Simulation summary

* gaseous SiMe3(nBu), name: butyltrimethylsilane: G0W0@ωB97X-D3(BJ)//ωB97X-D3(BJ) binding energy of occupied level 13, counted from the highest, with levels of like energy grouped 15.6 eV, binding energy of occupied level 14, counted from the highest, with levels of like energy grouped 16.1 eV, binding energy of occupied level 15, counted from the highest, with levels of like energy grouped 19.2 eV
* gaseous Mo(acac)3, name: tris(acetylacetonato)molybdenum: G0W0@ωB97X-D3(BJ)//ωB97X-D3(BJ) (remark: not checked against measurements) binding energy of occupied level 13, counted from the highest, with levels of like energy grouped 13.4 eV, binding energy of occupied level 14, counted from the highest, with levels of like energy grouped 13.6 eV, binding energy of occupied level 15, counted from the highest, with levels of like energy grouped 14.0 eV, binding energy of occupied level 16, counted from the highest, with levels of like energy grouped 14.1 eV, binding energy of occupied level 17, counted from the highest, with levels of like energy grouped 14.3 eV, binding energy of occupied level 18, counted from the highest, with levels of like energy grouped 14.8 eV
* gaseous 1,4-C6H4(NH2)2, name: 1,4-diaminobenzene: G0W0@ωB97X-D3(BJ)//ωB97X-D3(BJ) binding energy of occupied level 13, counted from the highest, with levels of like energy grouped 17.4 eV, binding energy of occupied level 14, counted from the highest, with levels of like energy grouped 19.2 eV, binding energy of occupied level 15, counted from the highest, with levels of like energy grouped 20.0 eV
* gaseous GeMe3(OCH2CF3), name: trimethyl(2,2,2-trifluoroethoxy)germane: G0W0@ωB97X-D3(BJ)//ωB97X-D3(BJ) binding energy of occupied level 13, counted from the highest, with levels of like energy grouped 16.7 eV, binding energy of occupied level 14, counted from the highest, with levels of like energy grouped 17.4 eV, binding energy of occupied level 15, counted from the highest, with levels of like energy grouped 18.8 eV
* gaseous dmp, name: 3-dimethylaminopropyl radical: G0W0@ωB97X-D3(BJ)//ωB97X-D3(BJ) (remark: not checked against measurements) binding energy of occupied level 13, counted from the highest, with levels of like energy grouped 18.8 eV, binding energy of occupied level 14, counted from the highest, with levels of like energy grouped 20.0 eV, binding energy of occupied level 15, counted from the highest, with levels of like energy grouped 20.4 eV, binding energy of occupied level 16, counted from the highest, with levels of like energy grouped 22.1 eV, binding energy of occupied level 17, counted from the highest, with levels of like energy grouped 22.9 eV, binding energy of occupied level 18, counted from the highest, with levels of like energy grouped 24.7 eV
* gaseous TiCpF3, name: (cyclopentadienyl)trifluorotitanium: G0W0@ωB97X-D3(BJ)//ωB97X-D3(BJ) (remark: not checked against measurements) binding energy of occupied level 13, counted from the highest, with levels of like energy grouped 28.1 eV, binding energy of occupied level 14, counted from the highest, with levels of like energy grouped 35.1 eV
* gaseous Ru(MeCp)(NH2), name: amido(methylcyclopentadienyl)ruthenium: G0W0@ωB97X-D3(BJ)//ωB97X-D3(BJ) (remark: not checked against measurements) binding energy of occupied level 13, counted from the highest, with levels of like energy grouped 14.6 eV, binding energy of occupied level 14, counted from the highest, with levels of like energy grouped 15.4 eV, binding energy of occupied level 15, counted from the highest, with levels of like energy grouped 16.9 eV, binding energy of occupied level 16, counted from the highest, with levels of like energy grouped 17.9 eV, binding energy of occupied level 17, counted from the highest, with levels of like energy grouped 21.5 eV, binding energy of occupied level 18, counted from the highest, with levels of like energy grouped 22.6 eV
* gaseous SiMe3(acac), name: (acetylacetonato)trimethylsilane: G0W0@ωB97X-D3(BJ)//ωB97X-D3(BJ) binding energy of occupied level 13, counted from the highest, with levels of like energy grouped 14.7 eV, binding energy of occupied level 14, counted from the highest, with levels of like energy grouped 14.7 eV, binding energy of occupied level 15, counted from the highest, with levels of like energy grouped 14.7 eV, binding energy of occupied level 16, counted from the highest, with levels of like energy grouped 15.0 eV, binding energy of occupied level 17, counted from the highest, with levels of like energy grouped 15.3 eV, binding energy of occupied level 18, counted from the highest, with levels of like energy grouped 15.3 eV
* gaseous AlMe2(PH3), name: dimethyl(phosphine)aluminium: G0W0@ωB97X-D3(BJ)//ωB97X-D3(BJ) (remark: not checked against measurements) binding energy of occupied level 13, counted from the highest, with levels of like energy grouped 14.9 eV, binding energy of occupied level 14, counted from the highest, with levels of like energy grouped 21.3 eV, binding energy of occupied level 15, counted from the highest, with levels of like energy grouped 22.0 eV